DFT results

When the pre-reactive complex of the gas-phase protonolysis reaction V(N(CH3)2)4 + HCOOH -> V(N(CH3)2)3(HCOO) + HN(CH3)2 (spin-1/2 state) is calculated with PW6B95-D3(BJ)//ωB97X-D3(BJ) (remark: not checked against measurements), the enthalpy at 298 K relative to the separated reactants is -36.9 kJ/mol.

When Ti replacing Ga in monoclinic Ga2O3 (charge 0, spin 1/2, on the Ga site with 6 O at a mean 2.00 Å, about Cs symmetry, nucleus: Ga with 4 O at 1.83 to 1.87 Å, 3.32 Å from the atom with the most spin) is calculated with r2SCAN on HSE06 geometries (remark: the isotropic part lacks core polarization; in a test radical the isotropic part was over 25% off the all-electron value), the isotropic ⁶⁹Ga hyperfine coupling a is 14.2 MHz and the axial ⁶⁹Ga hyperfine coupling b (A∥ = a + 2b) is 0.62 MHz.

We ran HSE on Os replacing Ti in tetragonal SrTiO3 in I4/mcm (charge +1, spin 3/2, about C1 symmetry, nucleus: Ti with 6 O at 1.87 to 2.04 Å, 3.93 Å from the atom with the most spin, mean of 3 alike) (remark: some of the distortion may be the host's own) and found that its net spin on the atom (in its Voronoi cell) is 0.009 electrons, its net p spin on the atom (in its PAW sphere) is -0.001 electrons and its net d spin on the atom (in its PAW sphere) is 0.008 electrons.

We ran r2SCAN+rVV10//rev-vdW-DF2 on the reaction Ru(chd)(CO)3* → Ru(CO)3* + chd* on Ru(10-15) precovered with 5.9 NH per nm² (1.69 nm² cell, chd: 1,3-cyclohexadiene) (remark: the same calculation in rev-vdW-DF2 missed its lab check on clean surfaces' barriers; the layer rearranges into a higher form than its reference, and a lower one may exist; an adsorbed state may be short-lived; the search may have missed a lower arrangement of the layer; DFT didn't follow the whole path) and found that its activation barrier from the adsorbed reactant is 1.39 eV.

When the aqueous conversion of [La(C2HO4)(H2O)7]²⁺ (capped square antiprismatic, singlet, ligand bound by 2 carboxyl O, protonated at carboxyl O) to [La(C2HO4)(H2O)8]²⁺ (capped square antiprismatic, singlet, ligand bound by 1 carboxyl O, protonated at carboxyl O) (balanced by liquid water; ligand, in any protonation state: oxalate) is calculated with r2SCAN-D4/SMD//B3LYP-D4 with no outer waters (remark: not checked against measurements), the standard Gibbs energy change at 25 °C is 6.4 kJ/mol.

When SiH2I adsorbate on the Si-terminated (011) surface of IrSi (axis setting b < a < c) precovered with 7.6 Si atoms per nm² (surface cell area 1.57 nm²) is calculated with optB88-vdW//rev-vdW-DF2 (remark: the same calculation in rev-vdW-DF2 missed its lab check on clean surfaces), the formation energy (against SiH4(g), HI(g) and H2(g)) is -1.65 eV.

We ran optB86b-vdW on r2SCAN geometries on Be replacing N in trigonal N1 V2 in P-31m (lowest of the nonequivalent sites, elemental-reference or zero-vacancy-energy bounds for the rich limits, equilibrium with other compounds disregarded) (remark: not checked against measurements) and found that its solution energy (V-rich, Be from bulk Be) is 1.55 eV and its solution energy (N-rich, Be from bulk Be) is 4.83 eV.

When Zr at the Σ11 (113)[1-10] symmetric tilt grain boundary in fcc Al (one solute atom per 0.93 nm²) is calculated with r²SCAN (remark: only its sign was checked against measurements; may depend on the cell's size), the Rice-Wang change in the work of separation per solute atom (negative if embrittling) (solute left where the cleavage finds it) is 1.12 eV and the change in the work of separation per area (solute left where the cleavage finds it) is 0.19 J/m².

When a C atom (bonded to 3 H and N; one of 4 alike) of intact adsorbed Zr(NEtMe)4 on clean Mo(110) surface (adsorption density 0.65 nm⁻²) is calculated with r2SCAN ΔSCF on r2SCAN+rVV10 geometries (remark: its lab check passed, but had no case like this), the core-level C 1s binding energy (from the Fermi level, calibrated to one measured line) is 285.59 eV.

We ran HSE06 on r2SCAN geometries on a Zn atom (bonded to 4 O; 2.96 Å from the defect) at interstitial H (charge -1; as H on metal; nearest metals In at 1.8 Å, Ga at 2.4 Å, Ga at 2.9 Å, In at 2.9 Å and Zn at 3.0 Å) in non-crystalline In–Ga–Zn oxide with [In]:[Ga]:[Zn] = 3:2:1 (remark: such values missed their lab check; a learned potential made the glass; usually not the lowest form at this charge) and found that its quadrupole coupling C_Q of ⁶⁷Zn is 23.4 MHz.

We ran optB88-vdW on rev-vdW-DF2 geometries on an ordered monolayer of the aminosilane C8H21NSi (O-H* + R-SiMe2(NMe2) → O-SiMe2R* + HNMe2, R = butyl) on hydroxylated wurtzite ZnO(0001), with 5.6 bridging OH per nm² (2.77 molecules per nm², 1 per cell) (remark: not checked against measurements; the polar slab has an unscreened field) and found that its reaction energy per molecule (from the uncoated surface and the gas, negative if favourable) is -1.37 eV.

We ran r2SCAN+rVV10 on (001)-oriented tetragonal P4mm PbTiO3 sandwiched between SrO-terminated SrRuO3(001) (bottom) and Au(001) (top), with the electrodes shorted (17 cation planes thick, ending in TiO2, cubic perovskite SrRuO3 and fcc Au strained to fit the film, abrupt single-domain model, polarized away from the top interface, reached by spontaneous reversal from the opposite polarity, planes counted from the interface that the polarization points away from) (remark: not checked against measurements; the top electrode is strained by up to 5.7%) and found that its density of states at the Fermi level in cation plane 7 is 1.5e-05 per eV per cation, its density of states at the Fermi level in cation plane 8 is 7.6e-06 per eV per cation, its density of states at the Fermi level in cation plane 9 is 7.1e-06 per eV per cation, its density of states at the Fermi level in cation plane 10 is 3.1e-05 per eV per cation, its density of states at the Fermi level in cation plane 11 is 0.00037 per eV per cation and its density of states at the Fermi level in cation plane 12 is 0.00028 per eV per cation.